First-principles data

polar orthorhombic (Pca21) Hf0.5Zr0.5O2 with Fe on 6.25% of the cation sites and compensating vacancies on 1.56% of the O sites, 0 GPa, Hf15Zr15Fe2O63 quasirandom supercell, single configuration | r2SCAN+rVV10 | Z*(Fe), mean 3.69 e | Z*(Hf), mean 5.24 e | Z*(Zr), mean 5.33 e | Z*(O), mean -2.63 e